{"formula": "AlSiCN", "sg": "P3m1, #156", "case": "holes in the valence band", "xc": "HSE06+SOC", "maximum PF/τ at 300 K [×10¹⁰ W/(m K² s)]": 15, "maximum PF/τ at 600 K [×10¹⁰ W/(m K² s)]": 39, "maximum PF/τ at 900 K [×10¹⁰ W/(m K² s)]": 63}
{"formula": "Sr3NiOs2O9", "sg": "P-3m1", "xc": "r²SCAN+U", "remark": "has imaginary modes; without LO-TO splitting", "highest Γ-point phonon frequency [cm⁻¹]": 813}
{"formula": "MnAuSn", "sg": "F-43m, #216", "xc": "r2SCAN meta-GGA", "first moment of the normalized manganese partial phonon density of states [cm⁻¹]": 148, "first moment of the normalized gold partial phonon density of states [cm⁻¹]": 96, "first moment of the normalized tin partial phonon density of states [cm⁻¹]": 125}
{"formula": "Nb2Co7", "sg": "Fmmm, #69", "xc": "r2SCAN meta-GGA", "F_vib(50 K) [meV per atom]": 35, "F_vib(100 K) [meV per atom]": 32, "F_vib(200 K) [meV per atom]": 16, "F_vib(298 K) [meV per atom]": -10, "F_vib(600 K) [meV per atom]": -133, "F_vib(1000 K) [meV per atom]": -356}
{"formula": "Sn3SeS2", "sg": "P-3m1, #164", "case": "electron transport", "xc": "HSE06+SOC", "maximum power factor divided by relaxation time at 900 K with a Seebeck coefficient magnitude of at least 100 μV/K [×10¹⁰ W/(m K² s)]": 63}
{"formula": "Ag2MgTiSe4", "sg": "I-4, #82", "case": "electron transport", "xc": "r²SCAN+SOC", "remark": "The undoped crystal's own electrons and holes change the coefficient by 10 μV/K or more up to 10¹⁸ per cm³ at 900 K, and the second set's often at heavier doping and lower temperature too. Those values hang on the gap, and on giving electrons and holes the same relaxation time. r2SCAN usually makes a gap too narrow. HSE06 gives these bands a gap of 2.02 eV", "maximum PF/τ at 300 K [×10¹⁰ W/(m K² s)]": 12, "maximum PF/τ at 600 K [×10¹⁰ W/(m K² s)]": 24, "maximum PF/τ at 900 K [×10¹⁰ W/(m K² s)]": 32}
{"formula": "Bi2MgPdO6", "sg": "P21/c, #14", "xc": "r2SCAN meta-GGA", "ω_LO,max [cm⁻¹]": 619}
{"formula": "Ba2GdCl7", "sg": "P21/c", "xc": "r²SCAN+rVV10 and HSE06", "frequency of the most intense IR-active phonon [cm⁻¹]": 142, "intensity of the strongest IR band [km/mol]": 225, "total IR intensity [km/mol]": 1633, "ω_LO,max [cm⁻¹]": 265}
{"formula": "Ca3Fe2N4", "sg": "Imm2, #44", "case": "for T = 600 K", "xc": "r2SCAN meta-GGA", "median phonon mean free path for heat conduction [nm]": 6.9, "median group velocity of heat-carrying phonons [km s⁻¹]": 2.9, "τ_median of heat-conducting phonons [ps]": 2.3}
{"formula": "AuGeP", "sg": "C2", "xc": "r2SCAN meta-GGA", "remark": "signs depend on the cell's orientation", "piezoelectric coefficient e34 [C/m²]": 0.15, "piezoelectric coefficient e36 [C/m²]": -0.13}
{"formula": "BaZrO3 (barium zirconium oxide)", "sg": "I4/mcm, #140", "xc": "r2SCAN meta-GGA", "ω_LO,max [cm⁻¹]": 691}
{"formula": "Cu2MgO4", "sg": "I41/a", "case": "O 1s core level", "xc": "HSE06 hybrid DFT", "VBM-referenced binding energy (BE) [eV]": 526.40}
{"formula": "MgSn4Te5", "sg": "R-3m", "xc": "r²SCAN+rVV10", "root mean square atomic displacement (Mg, ∥ c, 298 K) [Å]": 0.136, "rms thermal displacement of Mg atoms normal to the c axis at 298 K [Å]": 0.129, "root mean square atomic displacement (Sn, ∥ c, 298 K) [Å]": 0.123, "rms thermal displacement of Sn atoms normal to the c axis at 298 K [Å]": 0.123, "root mean square atomic displacement (Te, ∥ c, 298 K) [Å]": 0.104, "rms thermal displacement of Te atoms normal to the c axis at 298 K [Å]": 0.101}
{"formula": "SnS2 (stannic sulfide)", "sg": "R-3m, #166", "xc": "r²SCAN+SOC", "relaxation-time-normalized electrical conductivity of the undoped crystal at 900 K [×10¹⁸ per Ω m s]": 0.0014}
{"formula": "CaLaCrTiO6", "sg": "Pc", "xc": "r²SCAN+U", "root-mean-square displacement of Ca along one axis at 0 K [Å]": 0.049, "root-mean-square displacement of La along one axis at 0 K [Å]": 0.033, "root-mean-square displacement of Cr along one axis at 0 K [Å]": 0.035, "root-mean-square displacement of Ti along one axis at 0 K [Å]": 0.037, "root-mean-square displacement of O along one axis at 0 K [Å]": 0.056}
{"formula": "Pt2SeS3", "sg": "C2/m", "case": "holes", "xc": "r²SCAN+SOC", "remark": "The undoped crystal's own electrons and holes change the coefficient by 10 μV/K or more up to 10¹⁹ per cm³ at 900 K, and the second set's often at heavier doping and lower temperature too. Those values, of which some even have their sign reversed, hang on the gap, and on giving electrons and holes the same relaxation time. r2SCAN usually makes a gap too narrow. HSE06 gives these bands a gap of 1.45 eV", "S at carrier concentration 1e+18 cm⁻³ and T = 900 K [μV/K]": -68, "S at carrier concentration 1e+19 cm⁻³ and T = 900 K [μV/K]": 534, "S at carrier concentration 1e+20 cm⁻³ and T = 900 K [μV/K]": 388, "S at carrier concentration 1e+21 cm⁻³ and T = 900 K [μV/K]": 192}